Q: What does hybrid DFT (HSE06) give for Fe on Si's site in 4H-SiC (P63mc) (4H polytype, charge -1, spin 5/2, on the hexagonal site of Si, about C3v symmetry, nucleus: C with 4 Si at 1.88 to 1.89 Å, 4.76 Å from the atom with the most spin, mean of 3 alike)?
A: The isotropic ¹³C hyperfine coupling constant is 1.95 MHz, the axial component b of the carbon-13 hyperfine tensor (A∥ = a + 2b) is 0.42 MHz, the net spin within the atom's Voronoi cell is 0.013 electrons, the atomic s spin population ρs (PAW sphere) is 0.002 electrons and the net p-electron spin within the atom's projector augmented-wave sphere is 0.007 electrons.